DFT results

N on O's site near the interface of amorphous Al2O3 on amorphous InGa3Zn2O8, 6.3 Å into the amorphous InGa3Zn2O8 from interface 1, at a site bonded to 1 Ga + 2 In + 1 Zn by HSE06 hybrid DFT (remark: one site in one model; its depth differs with its charge; this method missed its lab check) → isotropic 14N hyperfine parameter at the most spin-polarized atom in charge state +2 30.0 MHz
gaseous Ru(CO)4(py), name: tetracarbonyl(pyridine)ruthenium by ωB97M-V without VV10//ωB97X-D3(BJ) (remark: not checked against measurements) → rotationally averaged electronic polarisability in the static limit 24.4 Å3
bare C54-TiSi2(001), N atom (bonded to H, C and Si, and to Si of the surface) of intact adsorbed SiH2(NHtBu)2, coverage 0.64 per nm² by r2SCAN ΔSCF on r2SCAN+rVV10 geometries (remark: its lab check passed, but had no case like this; the thin slab distorts; the surface is metastable, as it has a lower form; at best metastable, as a reacted form is lower) → E_B(N 1s) (E_F = 0, calibrated to one experimental line) 399.14 eV
rock-salt phase of Al0.75Sc0.25N containing 8.33 at.% Be (cation basis) and 8.33 at.% O (anion basis), stress-free, one quasi-random Al32Sc12Be4N44O4 cell by HSE06 on r2SCAN+rVV10 geometries (remark: the same calculation in r2SCAN+rVV10 missed its lab check) → relative energy with respect to the wurtzite phase 169.6 meV per formula unit
amorphous Si2N2O with 1.7 NH2, 3.4 OH and 3.4 NH per nm², surface N atom (bonded to H and 3 Si; donating an H bond to O; 2.0 Å below the adsorbate-free surface's top heavy atom) beside intact adsorbed HfI4, coverage 0.85 per nm² by PBEsol ΔSCF on r2SCAN+rVV10 geometries (remark: its lab check passed, but had no case like this; one small patch, and a learned potential made the glass; the surface is metastable, as it has a lower form; a bond of the surface opens) → binding energy E_b of the nitrogen 1s level with respect to the vacuum level of the surface without adsorbates (calibrated to one measured line) 403.89 eV, N 1s binding energy shift relative to the substrate peak 1.60 eV
F_i in the amorphous HfO2 plus amorphous SiO2 stack between TiN(001) electrodes, with an excess O areal density of 1.7 nm⁻², 2.0 Å from the electrode's outer plane at interface 2 (with the amorphous SiO2), 8.6×10¹³ per cm² by DFT (PBEsol) (remark: one site in one model; not checked against measurements) → E_f(E_F,electrode) relative to molecular F2 -3.75 eV
a-In-Ga-O (cation ratio In:Ga = 1:1), In atom (with a share of the trapped electrons; neighbours O at 2.09, 2.22, 2.24 and 2.27 Å; nearest metal Ga at 2.66 Å; 2.82 Å from the defect) at an O vacancy holding one H (charge -1; as H on metal; the missing O was bonded to 1 In and 2 Ga; nearest metals Ga at 2.0 Å, Ga at 2.2 Å, In at 2.3 Å, In at 2.8 Å and In at 3.5 Å) by HSE06 ΔSCF on r2SCAN geometries (remark: not checked against measurements; a learned potential made the glass; metals trap two of the electrons, and in HSE06 such forms are almost never as stable as charge +1; includes a lasting rearrangement of the glass; without the cell's charged background, about 0.2 eV higher per unit of positive charge) → In 3d core-level shift (CLS) from the mean In binding energy in the pristine film -0.31 eV
product complex of the gas-phase ligand exchange Sn(N(CH3)2)4 + AlCl3 → Sn(N(CH3)2)3Cl + Al(N(CH3)2)Cl2, singlet by r2SCAN-D4//ωB97X-D3(BJ) (remark: not checked against measurements) → ΔH(298 K) relative to separated reactants -233.4 kJ/mol